Computed values

Calculations on the substitutional-interstitial Zn-H pair (Zn on the Cu site) in Cu in Fm-3m (supercell with 108 lattice sites) with DFT (r2SCAN) yield a Zn–H separation in the most stable configuration found of 3.10 angstrom.